Calculated properties

Pd<sub>3</sub>AsSe (space group C2/m) was studied in DFT-PBEsol, where its minimum atomic pair distance r<sub>min</sub> equals 2.381 Å. Within DFT-HSE06, a (010)-oriented Hf<sub>2</sub>NiSi<sub>2</sub> surface (space group C2/m) (5.8 Å film) is found to have a theoretical band gap of 0.00 eV. Within DFT-HSE06, Zr<sub>2</sub>Pd<sub>2</sub>AlSb (space group I-42d) (remark: doubtful: it includes the strain energy of another functional's geometry) is found to have an enthalpy of formation of -0.95 eV atom⁻¹. Within DFT-PBEsol, a (101)-oriented BaIr<sub>2</sub>B<sub>2</sub> surface (space group I4/mmm) (3.7 Å film) is found to have an E<sub>surf</sub> of 1.62 J m⁻².